crystal & symmetry & case & method & remark & result \\
\hline
reaction acac* → CH$_3$CCHC(CH$_3$)O* + O* on Co/Si-terminated CoSi(100) & - & acac: acetylacetonate & r2SCAN+rVV10//rev-vdW-DF2 & the same calculation in rev-vdW-DF2 missed its lab check; the barrier may be too low, as DFT didn't follow the whole path; the slab's lower magnetic state isn't used & E$_{TS}$ − E$_{IS}$, with the adsorbed reactant as initial state 0.86 eV \\
splitting of a free RhH$_3$ molecule into neutral RhH$_2$ and H fragments & - & - & ωB97M-V//ωB97X-D3(BJ) & not checked against measurements & BDE(0 K) 2.80 eV \\
low-density a-InGaZnO$_4$ (ρ = 5.24 g/cm³) & - & Zn atom (bonded to 4 O at 1.89 to 2.01 Å), defect-free, melt-quenched sample 8 & r2SCAN with semicore states & such values missed their lab check; a learned potential made the glass & ⁶⁷Zn NMR quadrupolar coupling parameter C_Q 22.4 MHz \\
CH$_3$CO on Al/Rh-terminated RhAl(110) & - & - & rev-vdW-DF2 & - & net charge of the adsorbed species by Bader analysis -0.55 e; ΔΦ$_{ads}$ at an area of 1.01 nm² per adsorbate -0.36 eV; highest-frequency harmonic mode of the adsorbate 3027 1/cm \\
reaction Ir(acac)2* → Ir(acac)* + acac* on Si-terminated IrSi(011) (axes b < a < c) & - & acac: acetylacetonate & rev-vdW-DF2 & this method missed its lab check & E$_{TS}$ − E$_{IS}$, with the adsorbed reactant as initial state 0.51 eV \\
hfac ligand transfer from SiHOC(CF$_3$)(CHC(CF$_3$)(O))* to the Ru(0001) surface to give SiH* & - & hfac: hexafluoroacetylacetonate & r2SCAN+rVV10//rev-vdW-DF2 & not checked against measurements & ΔE$_{rxn}$ (species adsorbed separately) -0.17 eV \\
baddeleyite (ZrO$_2$) & - & oxygen monovacancy neighboring hydrogen in an interstitial position, charge +1, at a 3-fold site of O, C1 symmetry, local vibrational mode: the highest of 2 & RPBE at r2SCAN's lattice & the H fills the vacancy & harmonic vibrational frequency 1319 1/cm \\
perovskite SrTiO3 with 3 Ba for Sr in 4 formula units & - & lowest arrangement found, (001) film clamped to the lattice of SrVO3, space group P4mm & LDA & not checked against measurements; functionals give different forms of the perovskite cell; for one orientation of the dopants & strain energy referenced to the fully relaxed, stress-free cell 169.6 meV per formula unit; average in-plane stress σ$_{avg}$ (> 0 for tension) -12.0 GPa; applied in-plane strain ε$_∥$ (biaxial, tensile > 0) -3.78 % \\
h-BN-like Al$_{0.67}$Sc$_{0.33}$N with 16.7% Ga substitution on the cation sublattice, layers constrained to be planar & - & ε$_{xx}$ = ε$_{yy}$ = -3% referred to the wurtzite phase's (0001) plane, one SQS realization, Al$_{24}$Sc$_{16}$Ga$_8$N$_{48}$ & HSE06 on r2SCAN+rVV10 geometries & not checked against measurements & relative energy (wurtzite film = 0) 491.5 meV per formula unit \\
gas-phase dissociative electron attachment e⁻ + GeMe2(vinyl) → GeMe2⁻ + C2H3 & - & - & ωB97M-V//ωB97X-D3(BJ) & not checked against measurements & thermochemical threshold at 0 K 1.93 eV \\
one Li atom on free-standing monolayer 1T-SnS2 with two S vacancies, one in each face and as close as they can be & - & - & rev-vdW-DF2 on r2SCAN+rVV10 geometries & the same calculation in r2SCAN+rVV10 missed its lab check & binding strength at the deepest site, measured from the isolated atom (positive if bound) 2.80 eV; relative energy of the permeation transition state (reference: isolated atom) -1.46 eV; lowest-energy-site energy with respect to an adatom on the pristine monolayer 0.01 eV; energy at the through-sheet saddle point with respect to an adatom on the defect-free sheet 1.36 eV \\
aqueous SiH2(NH2)-NHSiH3 & - & before any attack on the bond shown by the dash & ωB97M-V/SMD//B3LYP-D4 & - & Wiberg bond order (WBO) of the silicon–nitrogen bond to the leaving group 0.80; IAO atomic charge at the Si centre 1.26 e; net atomic charge of the leaving N from IAO population analysis -1.20 e; HOMO level -9.531 eV; E$_{LUMO}$ (possibly a diffuse state) 1.018 eV \\
layered hexagonal (held flat) AlN with B on 16.7% of the cation sites & - & clamped to the wurtzite phase's (0001) plane at +2% biaxial strain, one quasi-random Al40B8N48 cell & r2SCAN & not checked against measurements & lattice parameter a 3.082 Å; c-axis length 4.650 Å \\
As-substituted 3C-SiC (F-43m) at a doping level of 1.8×10²¹ atoms/cm³ (3.7% of Si lattice positions) & - & periodically repeated neutral dopants, lattice constants fixed at the undoped r2SCAN values, no SOC & HSE06 on r2SCAN geometries & not checked against measurements & ε$_F$ − ε$_c$ for the undoped host with a jellium background at matched electron concentration 0.745 eV \\
amorphous In-Ga-Zn oxide (In:Ga:Zn = 2:1:1) & - & Zn atom (bonded to 4 O at 1.86 to 2.11 Å), defect-free, quenched sample 3 & HSE06 on r2SCAN geometries & such values missed their lab check; a learned potential made the glass; the sign means little, as η is near 1 & ⁶⁷Zn NMR quadrupolar coupling parameter C_Q -27.3 MHz \\
(101) surface of α-cristobalite SiO$_2$ with a single-silanol density of 4.9 nm⁻² & - & C atom (bonded to H and 3 C; one of 3 alike) of intact adsorbed La(iPrCp)3, coverage 0.61 × 10¹⁴ cm⁻² & r2SCAN+rVV10 & - & interatomic distance between bonded C and H atoms 1.10 Å; smallest bond length d(C–C) 1.51 Å; d$_{max}$(C–C) 1.53 Å; height above the topmost non-hydrogen atom of the adsorbate-free surface 4.6 Å \\
free pair of neutral boron and nickel atoms & - & state: lowest found, energy reference: free atoms & scalar-relativistic LDA & not checked against measurements & pair interaction energy at an interatomic distance of 1.4 Å -4.167 eV \\
TaSi2 & P6222 & Mn on Ta's site & optB86b-vdW on r2SCAN geometries & not checked against measurements & solution energy of Mn relative to bulk Mn and bulk Ta 1.29 eV \\
monoclinic HfO$_2$ & P2$_1$/c, monoclinic & palladium on the hafnium site, spin state with total moment 0 μB for defect charge 0 and 1 μB for defect charge -1 & r2SCAN & such values missed their lab check & relaxation energy in charge state 0, from the equilibrium geometry of charge state -1 1.02 eV; S (q = 0, from the q = -1 geometry) 22; effective vibrational quantum ħΩ at charge 0 along the generalized coordinate Q between charge states 0 and -1 41 meV; relaxation energy in charge state -1, from the equilibrium geometry of charge state 0 1.10 eV; S (q = -1, from the q = 0 geometry) 25; effective vibrational quantum ħΩ at charge -1 along the generalized coordinate Q between charge states 0 and -1 38 meV \\
rock salt TiN & Fm-3m, cubic & diffusion of the As$_{\mathrm{N}}$-V$_{\mathrm{N}}$ complex, path: the lowest for long-range travel & r2SCAN & a rival form or path lies close; not checked against measurements & migration volume (positive if pressure raises the barrier) 6.7 Å^3; biaxial strain sensitivity of the activation energy for migration, (001) plane, tension positive, signed minimum over orientations -281 meV/%; dE_m/dε for in-plane biaxial strain, (001) plane (ε > 0 in tension, max. over orientations) -150 meV/%; min. dE_m/dε over orientations (uniaxial stress ∥ [100], tensile ε > 0) -115 meV/%; upper limit over orientations of the slope of hopping barrier versus tensile strain, uniaxial loading along [100] -8 meV/% \\
aqueous oxidation of the Si-Si bond of SiH2(OH)-Si(GeH3)3 (a cluster model of SiGe) by peracetic acid & - & stepwise oxidation mechanism, 3 additional explicit waters, etchant concentration 1 mol/L & ωB97M-V/SMD//B3LYP-D4 & this method missed its lab check & gas-phase electronic contribution to ΔG‡ at 25 °C 0.9 kJ/mol; continuum solvation contribution to ΔG‡ at 25 °C 7.6 kJ/mol; zero-point vibrational energy (ZPVE) contribution to the Gibbs energy of activation at 25 °C 7.4 kJ/mol; thermal enthalpy contribution to the Gibbs free energy of activation at 25 °C -4.2 kJ/mol; contribution of the entropy of activation to ΔG‡ at 25 °C (−TΔS‡) 68.0 kJ/mol \\
CH adlayer on the Al/Ir-terminated IrAl(110) surface & - & surface cell area 1.02 nm² & rev-vdW-DF2 & - & eΦ at an adsorbate coverage of 11.7 per nm² 4.09 eV; mean net charge per adsorbate from Bader analysis, coverage 11.7 per nm² -0.89 e \\
Mo(110) (clean surface) & - & reaction MoO2Br2 → MoBr* + O* + O* + Br* (in which further bonds part too), 1.12 nm² supercell & optB88-vdW//r2SCAN+rVV10 & not checked against measurements; other bonds change too & adsorbed-product state energy with respect to the isolated reactants (with annealing of the surface) -5.91 eV \\
a-Si$_3$N$_4$ (NH$_2$ areal density = 4.3 nm⁻², NH areal density = 4.3 nm⁻²) & - & etch step (*N)2(*NH)Si(NH2) + H2O(g) → (*N)(*NH)Si(NH2)(OH) + *NH (H2O breaking the Si-N back bond (to *N)), scission of the 1.85 Å bond at the Si with starting Si-N bonds of 1.71, 1.71, 1.81 and 1.85 Å, in-plane cell area 1.16 nm² & rev-vdW-DF2//r2SCAN+rVV10 & not checked against measurements; one patch of a glass that a learned potential made; one site of one small amorphous model; the surface is metastable, as it has a lower form & adsorption energy of the pre-reaction complex (negative if exothermic) -0.66 eV \\